We ran rev-vdW-DF2 on CH2CHOH(ads) on Ru(0001) and found that its minimum adsorbate–surface C–Ru distance is 2.12 angstrom, its minimum adsorbate–surface H–Ru distance is 2.00 angstrom, its minimum adsorbate–surface O–Ru distance is 2.29 angstrom, its longest C-H bond length in the adsorbate is 1.15 angstrom, its C–C bond length in the adsorbate is 1.45 angstrom and its intramolecular C–O bond length of the adsorbed species is 1.44 angstrom.